formula, system, theory, remark, result
pristine TiN(100), "reaction [C4H7O2]* + Ru(EtCp)2 → EtCp* + [C4H7O2]Ru(EtCp)* (Ru(EtCp)2 = bis(ethylcyclopentadienyl)ruthenium) at a full inhibitor layer of butanoic acid (bound by nPrCOOH → C4H7O2* + ½ H2; 5.6 per nm²), cell footprint 1.78 nm², gas pressure set to 10 Pa", transition-state theory on r2SCAN+rVV10, "not checked against measurements; from a constrained structure, not a true saddle; the final products' energy is unknown; with estimated vibrations", "log10 of the net turnover frequency in s⁻¹ at 150 °C, neglecting competing reactions -87.6; log10 of the net turnover frequency in s⁻¹ at 250 °C, neglecting competing reactions -71.0; log10 of the net turnover frequency in s⁻¹ at 350 °C, neglecting competing reactions -59.7"
clean CoSi2(111) terminated by a Si-Co-Si trilayer, "reaction aniline → NHPh* + H* (by N-H scission), cell footprint 1.10 nm², gas pressure set to 10 Pa", transition-state theory on r2SCAN+rVV10, this method missed its lab check on sticking probabilities; assumes that the H is carried off; with estimated vibrations, "log10 of the net turnover frequency in s⁻¹ at 150 °C, neglecting competing reactions 3.7; log10 of the net turnover frequency in s⁻¹ at 250 °C, neglecting competing reactions 3.4; log10 of the net turnover frequency in s⁻¹ at 350 °C, neglecting competing reactions 2.9; log10 of the net turnover frequency in s⁻¹ at 450 °C, neglecting competing reactions 2.4"
amorphous SiO2 bearing 4.1 fluorine atoms per square nanometer, "reaction MoOCl4 → MoOCl3* + Cl* (opening one of the surface's Si-O bonds), cell footprint 1.45 nm², gas pressure set to 10 Pa", transition-state theory on rev-vdW-DF2//r2SCAN+rVV10, "this method missed its lab check on sticking probabilities; a higher saddle may lie on the way; one patch of a glass that a learned potential made; the product can fall back, so it assumes a further step that takes 1 s; the product may have a lower form; the slab has a lower form; with estimated vibrations", "log10 of the net turnover frequency in s⁻¹ at 150 °C, neglecting competing reactions -10.2; log10 of the net turnover frequency in s⁻¹ at 250 °C, neglecting competing reactions -10.8; log10 of the net turnover frequency in s⁻¹ at 350 °C, neglecting competing reactions -11.3; log10 of the net turnover frequency in s⁻¹ at 450 °C, neglecting competing reactions -11.6"
a-Al2O3 with a surface OH coverage of 7.2 per nm², "reaction O-[C10H23Si]* + MoO2Cl2 → O-MoOCl2(O[C10H23Si])* at a full inhibitor layer of (dimethylamino)dimethyl(octyl)silane (bound by SiMe2(nOct)(NMe2) + H* → SiC10H23* + C2H7N; 2.7 per nm²), cell footprint 1.11 nm², gas pressure set to 10 Pa", transition-state theory on optB88-vdW//r2SCAN+rVV10, "not checked against measurements; an unconfirmed saddle; one patch of a glass that a learned potential made; the product can fall back, so it assumes a further step that takes 1 s; the slab has a lower form; with estimated vibrations", "log10 of the net turnover frequency in s⁻¹ at 250 °C, neglecting competing reactions -8.6; log10 of the net turnover frequency in s⁻¹ at 400 °C, neglecting competing reactions -8.7; log10 of the net turnover frequency in s⁻¹ at 550 °C, neglecting competing reactions -9.8"